Calculated properties

According to DFT (r2SCAN), the point defect Cu(Mg) in NaMgSb [P4/nmm] (1 in every 8 substituted) has a unit-cell parameter a of 4.556 Å, a unit-cell edge length c of 7.681 Å, an average distance from the dopant site to its 12 nearest neighbors of 3.171 Å and a volume change per atom of -3.047 %.
At the DFT-PBEsol level, the (101̄0) Sc₂Au₃In surface [P3̄m1] (thickness t = 8.2 Å) shows a specific surface energy of 1.25 J/m^2.
According to DFT-PBEsol, the neutral point defect V(Zn) (12-fold site) in MgCu₃Zn₉ [P1̄] (26 atoms per supercell) has a DOS near EF (about ±0.4 eV) of 0.243 states/eV per atom.
According to DFT (r2SCAN), the (11-20) surface of CaPtGa [P-6m2] (8.6 Å film) has an electron work function of 3.72 eV.
At the r2SCAN+SOC level, the (112̄0) ScHfN surface [P3m1] (thickness t = 6.4 Å) shows an electron work function of 3.25 eV.
At the DFT-PBEsol level, the neutral point defect V(Cr) in CrSnO₂ [R3̄m] (28-atom supercell, referenced to the pure elements) shows a defect formation energy of 2.85 eV.
At the GAM level, the neutral point defect V(C) in Ti₅NbCN₅ [P3m1] (48-atom supercell, referenced to the pure elements) (remark: doubtful: it includes the strain energy of another functional's geometry) shows a defect formation energy of -0.08 eV.
According to DSH, Rb₂TeBr₂Cl₂I₂ [C2/m] has a calculated E_gap of 3.16 eV.